ωB97M-V/C-PCM//B3LYP-D4 run on Si-Si bond-breaking attack of HF₂⁻(aq) on the SiH₂(OH)-SiH(SiH₃)₂ cluster model of silicon, associative pathway, 3 additional explicit waters, etchant concentration 1 mol/L (remark: this method missed its lab check) finished: ΔG of the second intermediate vs. separated reactants (bond broken, new group bound to the center, 25 °C) = 28.4 kJ mol⁻¹
r2SCAN-D4/SMD//B3LYP-D4 run on reaction Si(OSiH₃)₂(OH)-OSiH₃ + HF + HCl (aq, Si-O cleavage, SiO₂ cluster model), with 3 extra water molecules treated explicitly, 1 mol L⁻¹ preassembled etchant, via an associative pathway (remark: this method missed its lab check) finished: G(INT2, adduct) − G(separated reactants) at 25 °C = 48.9 kJ mol⁻¹, Gibbs free energy of TS3 (H transfer) relative to the separated reactants at 25 °C = 46.7 kJ mol⁻¹